Calculated properties

Crystal & Space group & System & Theory & Ionisation energy [eV] \\
\hline
Ag$_{2}$SnS$_{2}$Se & Cmc2$_{1}$ & (100) surface plane, t$_{film}$ = 12.2 Å & r2SCAN meta-GGA & 5.59 \\
YFBr2 & - & neutral Y vacancy in a sheet, 36-atom cell & HSE06 hybrid DFT & 6.97 \\
MgSi$_{2}$O$_{5}$ & Cmcm & (001) surface plane, t$_{film}$ = 19.2 Å & HSE06 hybrid DFT & 8.44 \\
Hf$_{2}$ZrSnS$_{8}$ & C2/m & ultrathin sheet, layer count 3 & r2SCAN+D3(BJ)-ATM+SOC & 6.80 \\
Pb$_{2}$SnS$_{3}$ & Pmmn & (010) surface plane, t$_{film}$ = 12.4 Å & DFT (PBEsol) & 3.99 \\
CaAlAsO & P6$_{3}$mc & (11$\bar{2}$0) surface plane, t$_{film}$ = 5.8 Å & sX-LDA & 4.95 \\
IrAsTe & P2$_{1}$/c & (010) surface plane, t$_{film}$ = 12.3 Å & SCAN+rVV10 & 4.93 \\
AgTl2VCl6 & - & (10-10) film, about 12 Å thick (on the ordered crystal's own axes), with Br for the outermost Cl & HSE06 hybrid DFT & 6.62 \\
SrWO$_{4}$ & P2/c & (010) surface plane, t$_{film}$ = 17.3 Å & DFT-LDA & 7.23 \\
Sn2PtS6 & - & neutral Sn vacancy in a sheet, 27-atom cell & HSE06 hybrid DFT & 6.26 \\
HgZnSe2 & Pna21 & (100) surface, 3.6 Å film & HLE16 & 7.05 \\
SrCaSi & F$\bar{4}$3m & (110) surface plane, t$_{film}$ = 12.9 Å & vdW-DF-C09 & 2.43 \\